First-principles data

r2SCAN with HSE06's opening gives amorphous SiO2/largely crystalline HfO2 with an oxide layer of 75% Zr and 25% Pm (remark: a learned potential made the glass; 4f levels left out) a calculated band gap E$_g$ of the slab of 5.012 eV.
r2SCAN+rVV10 with HSE06 band edges gives yttrium fluoride (001) with a lanthanum (111) overlayer a Schottky barrier height for electrons of 2.55 eV.
r2SCAN+rVV10 with HSE06 band edges predicts that fcc nickel (100) on an orthorhombic neodymium orthoborate (101) substrate (remark: this method failed a lab check: a barrier's change between two metals on one substrate; 4f levels left out) has a Schottky barrier height for electrons of 2.74 eV and a Schottky barrier height for holes of 3.68 eV.
dielectric-dependent PBE0 gives amorphous Y0.7La0.3O1.09N0.27 on Si (remark: a learned potential made the glass; this method failed its lab check) a calculated band gap of the dielectric of 3.739 eV.
r2SCAN+rVV10 predicts that tetragonal zirconium dihydride (112) on B1 lanthanum bismuthide (100) has an interface separation energy of 1.27 J m-2, a shortest interfacial contact distance of 2.65 Å and a V$_{CPD}$ of -0.67 eV.
r2SCAN+rVV10 gives cubic magnesium sulfide (100) on monoclinic lanthanum oxyorthosilicate (100) an interface separation energy of 0.95 J m-2, a shortest interfacial contact distance of 2.00 Å and an interfacial dipole of 1.63 eV.
r2SCAN with HSE06 band edges gives the crystalline W$_3$Rh/a-HfO$_2$ interface, interfacial oxygen 2 nm⁻² (remark: a learned potential made the glass; doubtful) a Schottky barrier height for holes of 3.64 eV.
r2SCAN+rVV10 predicts that monoclinic arsenic telluride (100) on orthorhombic lanthanum yttrium oxide (110) has an interface separation energy of 0.62 J m-2, a shortest interfacial contact distance of 1.76 Å and an interfacial dipole of 1.24 eV.
r2SCAN gives crystalline NbVN2 on amorphous HfSiO4 with 4.5 O/nm² between them (remark: a learned potential made the glass) a vacuum work function of the electrode cleaved from the insulator of 5.576 eV.
r2SCAN+rVV10 with dielectric-dependent hybrid r2SCAN band edges predicts that the tetragonal zinc tin phosphide (100)/cubic copper(I) bromide (100) heterointerface, fit 2 (remark: not checked against measurements) has a VBM of the film relative to the substrate of 0.94 eV and a CBM of the film relative to the substrate of 0.04 eV.
r2SCAN+rVV10 predicts that TiAl3-type NbGa$_3$ (001) on B1 cadmium oxide (100) (remark: this method failed a lab check: work of separation) has an interface separation energy of 1.33 J m-2.
r2SCAN+rVV10 gives hexagonal zirconium (0001) on monoclinic yttrium disilicate (110) a shortest interfacial contact distance of 2.21 Å and an interfacial dipole of 1.87 eV.
r2SCAN+rVV10 with HSE06 band edges predicts that the rhombohedral GST124 (0001)/orthorhombic silver(III) oxide (110) heterointerface has a VBM of the film relative to the substrate of 1.53 eV.
r2SCAN+rVV10 predicts that C2/m Ti8Se3(001) on F-43m AlP(110) has a shortest interfacial contact distance of 2.49 Å and an interfacial dipole of -0.92 eV.
r2SCAN+rVV10 with HSE06 band edges gives tetragonal Pd$_4$Se (100) on an α-GaF$_3$ (10$\bar{1}$1) substrate (remark: this method failed a lab check: a barrier's change between two metals on one substrate) a Schottky barrier height for electrons of 2.86 eV and a Schottky barrier height for holes of 4.90 eV.
r2SCAN+rVV10 predicts that orthorhombic perovskite SrNbO$_3$ (101) on cubic iridium (100) has an interface separation energy of 3.33 J m-2, a shortest interfacial contact distance of 2.14 Å and a V$_{CPD}$ of -3.55 eV.